{"compound": "CuGaBrCl3", "space_group": "P1", "method": "r2SCAN+rVV10", "Ga–Cl nearest-neighbor distance [Å]": 2.20, "Cu–Cl nearest-neighbor distance [Å]": 2.30, "Ga–Br nearest-neighbor distance [Å]": 2.33}
{"compound": "K₂AgRhBr₆", "space_group": "P3̄m1, no. 164", "method": "r2SCAN+rVV10", "Rh–Br nearest-neighbor distance [Å]": 2.51, "Ag–Br nearest-neighbor distance [Å]": 2.82, "K–Br nearest-neighbor distance [Å]": 3.42}
{"compound": "RhPt₁₄Sb", "space_group": "Cmmm, no. 65", "method": "r²SCAN", "shortest Pt–Pt bond length [Å]": 2.71, "Rh–Sb nearest-neighbor distance [Å]": 2.72}
{"compound": "half-Heusler GdNiSb", "method": "r²SCAN", "Gd–Ni nearest-neighbor distance [Å]": 2.76, "Ni–Sb nearest-neighbor distance [Å]": 2.76}
{"compound": "PdIn2", "space_group": "I4/mcm", "method": "r²SCAN", "Pd–In nearest-neighbor distance [Å]": 2.83}
{"compound": "V12PtAl3", "space_group": "Pmmm", "method": "r²SCAN", "shortest V–V bond length [Å]": 2.31, "V–Al nearest-neighbor distance [Å]": 2.64, "V–Pt nearest-neighbor distance [Å]": 2.65}
{"compound": "PtCuAl₂", "space_group": "Fm3̄m, no. 225", "method": "r²SCAN", "Cu–Al nearest-neighbor distance [Å]": 2.61, "Pt–Al nearest-neighbor distance [Å]": 2.61}
{"compound": "TlMnInF₆", "space_group": "P3̄1c, no. 163", "method": "r2SCAN+U", "In–F nearest-neighbor distance [Å]": 2.09, "Mn–F nearest-neighbor distance [Å]": 2.13, "Tl–F nearest-neighbor distance [Å]": 2.80}
{"compound": "FeIr8", "space_group": "I4/mmm", "method": "r²SCAN", "shortest Ir–Ir bond length [Å]": 2.69, "Fe–Ir nearest-neighbor distance [Å]": 2.70}
{"compound": "CsRbGa₃", "space_group": "I4/mmm, no. 139", "method": "r²SCAN", "shortest Ga–Ga bond length [Å]": 2.55, "shortest Rb–Rb bond length [Å]": 3.45, "Cs–Ga nearest-neighbor distance [Å]": 3.68}
{"compound": "VCoNi₁₄", "space_group": "Amm2, no. 38", "method": "r²SCAN", "Co–Ni nearest-neighbor distance [Å]": 2.45, "shortest Ni–Ni bond length [Å]": 2.45, "V–Ni nearest-neighbor distance [Å]": 2.46}
{"compound": "Mg₂Rh₅ZnAs₂", "space_group": "P4/mbm, no. 127", "method": "r²SCAN", "Rh–As nearest-neighbor distance [Å]": 2.39, "Mg–As nearest-neighbor distance [Å]": 2.64, "Rh–Zn nearest-neighbor distance [Å]": 2.65}
{"compound": "Fe₂SbI₈", "space_group": "Cm, no. 8", "method": "r2SCAN+U+rVV10", "Fe–I nearest-neighbor distance [Å]": 2.51, "Sb–I nearest-neighbor distance [Å]": 2.93}
{"compound": "KGaSb₄", "space_group": "Pnma, no. 62", "method": "r2SCAN+rVV10", "Ga–Sb nearest-neighbor distance [Å]": 2.66, "shortest Sb–Sb bond length [Å]": 2.84, "K–Sb nearest-neighbor distance [Å]": 3.60}
{"compound": "NaCaNpCl₆", "space_group": "P3̄1c, no. 163", "method": "r2SCAN+rVV10", "Ca–Cl nearest-neighbor distance [Å]": 2.72, "Np–Cl nearest-neighbor distance [Å]": 2.75, "Na–Cl nearest-neighbor distance [Å]": 2.83}
{"compound": "nickel ditelluride", "space_group": "P6₃mc, no. 186", "method": "r2SCAN+rVV10", "Ni–Te nearest-neighbor distance [Å]": 2.56}
{"compound": "ScZrAu₄", "space_group": "P4/mmm, no. 123", "method": "r²SCAN", "shortest Au–Au bond length [Å]": 2.87, "Sc–Au nearest-neighbor distance [Å]": 2.90, "Zr–Au nearest-neighbor distance [Å]": 2.91}
{"compound": "ScAuIn2", "space_group": "I4/mmm", "method": "r²SCAN", "Au–In nearest-neighbor distance [Å]": 2.87, "Sc–Au nearest-neighbor distance [Å]": 2.96, "Sc–In nearest-neighbor distance [Å]": 3.13}
{"compound": "Y₆Mg₂ON", "space_group": "Fm3̄m, no. 225", "method": "r²SCAN", "Y–N nearest-neighbor distance [Å]": 2.41, "Y–O nearest-neighbor distance [Å]": 2.45, "Y–Mg nearest-neighbor distance [Å]": 3.44}
{"compound": "ScRuSb", "space_group": "Pnma", "method": "r²SCAN", "Ru–Sb nearest-neighbor distance [Å]": 2.61, "Sc–Ru nearest-neighbor distance [Å]": 2.79}
{"compound": "Zr₂V₃Mo", "space_group": "R3̄m, no. 166", "method": "r²SCAN", "V–Mo nearest-neighbor distance [Å]": 2.57, "Zr–V nearest-neighbor distance [Å]": 2.98}
{"compound": "Nb₅W₃", "space_group": "P4/mmm, no. 123", "method": "r²SCAN", "Nb–W nearest-neighbor distance [Å]": 2.77}
{"compound": "Dy₂CuGe₆", "space_group": "Amm2, no. 38", "method": "r²SCAN", "Cu–Ge nearest-neighbor distance [Å]": 2.31, "shortest Ge–Ge bond length [Å]": 2.46, "Dy–Ge nearest-neighbor distance [Å]": 2.98}
{"compound": "ZrZn₂Ga", "space_group": "P4/mmm, no. 123", "method": "r²SCAN", "shortest Zn–Zn bond length [Å]": 2.82, "Zr–Ga nearest-neighbor distance [Å]": 2.82}